DFT results

r²SCAN+U run on Mn3MgCu2O8 (space group P4332, no. 212) finished: magnetic moment = 0.64 μB per atom; vs experimental value: CuMg0.5Mn1.5O4 (alloy, spinel, Fd-3m): saturation moment per atom = 0.399 μB (4.2 K, treated at 900 C in O2, furnace cooled)
r2SCAN run on Co2BaGe2 (space group I4/mmm, no. 139) finished: magnetic moment = 0.00 μB per atom
r2SCAN run on CoSc2VN4 (space group P21/c) finished: magnetic moment = 0.00 μB per atom
r2SCAN run on AgCu2AsS4 (space group Pmn21) finished: magnetic moment = 0.00 μB per atom
r²SCAN+rVV10 run on CrSeI (space group Pmmn, no. 59) (remark: the magnetic order is undecided) finished: magnetic moment = 1.00 μB per atom
r2SCAN run on In5ScO4 (space group P2/m, no. 10) finished: magnetic moment = 0.00 μB per atom
r2SCAN run on Al3MnGe (space group Imm2, no. 44) finished: magnetic moment = 0.03 μB per atom
r²SCAN+rVV10 run on InGe2As (space group I-42d) finished: magnetic moment = 0.00 μB per atom
r²SCAN+rVV10 run on FeSc2Te4 (space group Pm) finished: magnetic moment = 0.00 μB per atom
r2SCAN run on ZnHg2Se2Br2 (space group C2, no. 5) finished: magnetic moment = 0.00 μB per atom
r2SCAN run on W4Si3 (space group I-43d, no. 220) finished: magnetic moment = 0.00 μB per atom
r²SCAN+U run on CuMgCoO3 (space group C2) finished: magnetic moment = 0.00 μB per atom
r2SCAN run on Gd3O4 (space group C2/m, no. 12) (remark: the magnetic order is undecided) finished: magnetic moment = 0.19 μB per atom
r2SCAN run on Ga7C (space group P2/m) finished: magnetic moment = 0.00 μB per atom
r²SCAN+rVV10 run on Ni2Y2S5 (space group R3, no. 146) finished: magnetic moment = 0.00 μB per atom
r2SCAN run on CaGe2O5 (space group Pbam, no. 55) finished: magnetic moment = 0.00 μB per atom
HSE06 run on SnCdLu6O12 (space group P1, no. 1) finished: magnetic moment = 0.00 μB per atom
r2SCAN run on ditungsten trinitride (W2N3) (space group P63/mmc, no. 194) finished: magnetic moment = 0.00 μB per atom
r2SCAN run on Sc2Ta2N (space group P4/nmm) finished: magnetic moment = 0.00 μB per atom
r²SCAN+rVV10 run on Cd2Hg3Te5 (space group I-4m2, no. 119) finished: magnetic moment = 0.00 μB per atom
r²SCAN+rVV10 run on MgSiTeO5 (space group P-1, no. 2) finished: magnetic moment = 0.00 μB per atom
r2SCAN run on SrNb2O5 (space group P4/mmm) finished: magnetic moment = 0.00 μB per atom
r2SCAN run on RuTiO4 (space group P21/c, no. 14) finished: magnetic moment = 0.00 μB per atom
r²SCAN+rVV10 run on BiMg3Li2SbTe (space group P3m1, no. 156) finished: magnetic moment = 0.00 μB per atom
r2SCAN run on In2SrGeO6 (space group P21/c, no. 14) finished: magnetic moment = 0.00 μB per atom
r²SCAN+U run on FeCsPO5 (space group P-1, no. 2) finished: magnetic moment = 0.00 μB per atom
r²SCAN+U run on Sr2LuMn2FeO9 (space group Pnma) (remark: the magnetic order is undecided) finished: magnetic moment = 0.73 μB per atom
r²SCAN+rVV10 run on Mn3VTe4 (space group P63/mmc) finished: magnetic moment = 0.00 μB per atom
r²SCAN+U run on YNiNbO5 (space group Pc) finished: magnetic moment = 0.00 μB per atom
r²SCAN+U run on CoRuO5B (space group P212121, no. 19) finished: magnetic moment = 0.00 μB per atom
r2SCAN run on dihafnium silicide (Hf2Si) (space group Pnma, no. 62) finished: magnetic moment = 0.00 μB per atom
optB86b-vdW run on AsTeSe (space group P1, no. 1) finished: magnetic moment = 0.00 μB per atom